ordered GeS₀.₂₅Se₀.₇₅ (R3̄m) / DFT (PBEsol) (remark: without LO-TO splitting) / highest zone-center phonon frequency 228 cm-1
CoB (P-6m2), on the lattice of RuB / r2SCAN meta-GGA (remark: without LO-TO splitting) / highest zone-center phonon frequency 349 cm-1
hafnium zirconium titanium selenide HfZrTiSe₆ (P312) / r2SCAN meta-GGA / mean electron effective mass 0.55 m_e
LaAuSe2 (C2/m), on the lattice of LaAuS2 / HSE06 hybrid DFT / calculated band gap 2.0 eV
AsGa₅InN₅ (P3m1) / PET-OMat-S+D3(BJ) (machine-learned potential) (remark: without LO-TO splitting) / highest zone-center phonon frequency 675 cm-1
N₄Nb₃O₄Ta (P1) / DFT (PBEsol) / calculated band gap 1.6 eV
ordered Ge₀.₅Si₂.₅C (Pmm2), +3.6% strain along [100], no Poisson relaxation / HSE06 hybrid DFT (remark: doubtful) / calculated smallest direct gap 0.210 eV
double perovskite Ba₂O₆SbSc / optB88-vdW / volume 14 Å³/atom